First-principles data

| crystal | space group | system | theory | remark | result | lab value |
|---|---|---|---|---|---|---|
| FeN3O3Br | P63mc | - | EV93 | doubtful | mean electron mass 7.75 m_e | - |
| ScAlTa2O8 | P2 | on the lattice of LuAlTa2O8 | PBEsol | - | mean distance to the nearest neighbour 1.952 Å; mean distance from the Sc site to its 6 nearest neighbours 2.118 Å | - |
| Co2Ir4GaAl | P4/mmm | - | MACE-MPA-0 (machine-learned potential) | - | elastic constant C44 130.3 GPa; Poisson's ratio (Hill average) 0.380; longitudinal speed of sound in a polycrystal 4.782 km/s; transverse speed of sound in a polycrystal 2.104 km/s; elastic Debye temperature 297.8 K | - |
| anti-ThCr2Si2-type Gd2BiO2 | - | - | PBEsol | - | volume 20.2 Å³/atom | - |
| VO | P-62m | - | r2SCAN | doubtful: the run may have ended in a false, metastable or unconverged electronic or spin state | lattice constant a 4.824 Å; lattice constant c 2.902 Å | - |
| Pd3Cu2 | R-3m | - | MACE-MPA-0 (machine-learned potential) | - | elastic constant C44 48.31 GPa; Poisson's ratio (Hill average) 0.336; longitudinal speed of sound in a polycrystal 4.523 km/s; transverse speed of sound in a polycrystal 2.246 km/s; elastic Debye temperature 309.6 K | - |
| Ca2SnO4 | I4/mmm | - | HSE06 | - | calculated smallest direct gap 5.056 eV; hole mass (harmonic mean over directions) 1.261 m_e | Ca2SnO4 (Pbam): band gap 5.05 eV |
| PtNiF2 | R-3m | - | r2SCAN+rVV10 | - | volume 14.1 Å³/atom | - |